| Compound | Space group | Case | Method | Result |
|---|---|---|---|---|
| tetragonal ordered AgIn₀.₅Al₀.₅Se₂ | I4̄, tetragonal | - | r2SCAN | wavenumber of the lowest-lying optical phonon at the Brillouin zone centre (negative if imaginary) 25.38 1/cm; mean phonon thermal conductivity κph at a temperature of 300 K 0.811 W m⁻¹ K⁻¹; basal-plane (⊥ c) lattice thermal conductivity at T = 300 K 0.845 W m⁻¹ K⁻¹; lattice thermal conductivity (κxx + κyy + κzz)/3 at 300 K with one isotope per element 0.812 W m⁻¹ K⁻¹ |
| tetragonal Ba₂As (barium arsenide) | I4/mmm, tetragonal | ε_biax = +3% in the (100) plane, all other strains zero | r2SCAN | wavenumber of the lowest-lying optical phonon at the Brillouin zone centre (negative if imaginary) -37.52 1/cm |